Ga₄Sr₃O₉ (space group P1̄), Sr 3d XPS peak, reference: strontium, in space group 225
functional: DFT-r2SCAN
binding energy relative to the valence band maximum: 131.19 eV
ΔBE: -3.01 eV
initial-state contribution to the core-level shift: -5.01 eV
final-state contribution to the core-level shift: 2.00 eV